Calculated properties

1. ZrTiTa2Si2 in I4mm: r2SCAN+SOC (remark: doubtful: the cell and its end members may not have kept one structure) energy of mixing from ZrTaSi and TiTaSi in the I4/mmm structure 16.67 meV/atom